Simulation summary

a-Al₂O₃ with an OH site density of 7.2 sites/nm², reaction O-H* + Mo(PhEt)2 → O-Mo(PhEt)(PhEt·H)* (Mo(PhEt)2 = bis(ethylbenzene)molybdenum) at a full inhibitor layer of ethanol (bound by EtOH + OH* → C2H5O* + H2O; 5.4 per nm²), less one molecule per cell,, slab cell with a surface area of 1.11 nm²; rev-vdW-DF2//r2SCAN+rVV10 (remark: not checked against measurements; a spectator ligand has slipped on or left its metal; an unconfirmed saddle; one patch of a glass that a learned potential made; the slab has a lower form); ETS relative to the separated reactants 1.83 eV; shift of the transition-state energy by the inhibitor, inhibited less uninhibited surface, each at its best site 1.37 eV
bare W(110) slab, reaction HfCp2Cl2 → HfC10H8Cl* + H* + H* + Cl* (in which further bonds part too; HfCp2Cl2 = dichlorobis(cyclopentadienyl)hafnium), slab cell with a surface area of 1.13 nm²; r2SCAN+rVV10 (remark: this method missed its lab check on barriers; other bonds change too; the saddle covers only part of the step; the saddle may be that of another motion); ETS relative to the separated reactants -2.33 eV; highest barrier measured from an on-path minimum 2.47 eV
methylated amorphous SiO₂ with 2.8 Si-CH₃/nm² and 1.4 OH/nm² (model of SiOCH), reaction O-H* + Ru(C6H6)(chd) → O-Ru(C6H6)(chd·H)* (Ru(C6H6)(chd) = (benzene)(1,3-cyclohexadiene)ruthenium) at a full inhibitor layer of acetic acid (bound by AcOH + OH* → C2H3O2* + H2O; 0.7 per nm²), slab cell with a surface area of 1.45 nm²; optB88-vdW//r2SCAN+rVV10 (remark: not checked against measurements; a spectator ligand has slipped on or left its metal; from a constrained structure, not a true saddle; one patch of a glass that a learned potential made; the slab may have a lower form); ETS relative to the separated reactants 1.13 eV; activation barrier from the adsorbed state 1.92 eV; shift of the transition-state energy by the inhibitor, inhibited less uninhibited surface, each at its best site 1.16 eV
amorphous HfO2 with 6.7 OH per nm², reaction O-H* + MoO2Cl2 → O-MoO2Cl* + HCl at a full inhibitor layer of acetylacetone (enol) (bound by Hacac + OH* → C5H7O2* + H2O; 3.3 per nm²), less one molecule per cell,, 1.19 nm² cell; HSE06-D3(BJ)//r2SCAN+rVV10 (remark: not checked against measurements; from a constrained structure, not a true saddle; one patch of a glass that a learned potential made; the products lie above the transition state); ETS relative to the separated reactants -1.08 eV; shift of the transition-state energy by the inhibitor, inhibited less uninhibited surface, each at its best site 0.07 eV
non-crystalline Si₃N₄ with 4.3 surface NH₂ and 4.3 surface NH per square nanometer, reaction [C5HF6O2]* + MoO2Cl2 → Cl* + [C5HF6O2]MoO2Cl at a full inhibitor layer of hexafluoroacetylacetone (enol) (bound by Hhfac + NH2* → C5HO2F6* + NH3; 1.7 per nm²), less one molecule per cell,, slab cell with a surface area of 1.16 nm²; HSE06-D3(BJ)//r2SCAN+rVV10 (remark: not checked against measurements; its edge-sharing tetrahedra may be unusually reactive; one patch of a glass that a learned potential made; the slab has a lower form); ETS relative to the separated reactants 1.30 eV; activation barrier from the adsorbed state 2.68 eV; reaction energy from the separated reactants to the adsorbed products -0.35 eV; overall reaction energy, separated reactants to separated products 0.46 eV
bare Ru(0001), reaction HfCp2Cl2 → Hf(C5H5)2Cl* + Cl* (HfCp2Cl2 = dichlorobis(cyclopentadienyl)hafnium) at a full inhibitor layer of butanethiol (bound by BuSH → C4H9S* + ½ H2; 5.7 per nm²), 1.57 nm² cell; optB88-vdW//r2SCAN+rVV10 (remark: not checked against measurements; a surface atom is drawn up, over an unknown barrier; from a constrained structure, not a true saddle; the inhibitors move aside, over an unknown barrier); ETS relative to the separated reactants 4.83 eV; activation barrier from the adsorbed state 5.54 eV; shift of the transition-state energy by the inhibitor, inhibited less uninhibited surface, each at its best site 6.36 eV
bare TiN(100) slab, reaction [C6H6N]* + MoCl5 → Cl* + [C6H6N]MoCl4 at a full inhibitor layer of aniline (bound by aniline → C6H6N* + ½ H2; 4.5 per nm²), slab cell with a surface area of 1.78 nm²; optB88-vdW//r2SCAN+rVV10 (remark: not checked against measurements; other bonds change too; the top may be a constrained point on the way into the layer); ETS relative to the separated reactants 0.72 eV